First-principles data

Cd2MgO6Zn3 in Cm; SevenNet-0 (machine-learned potential); volume: 13.8 A^3/atom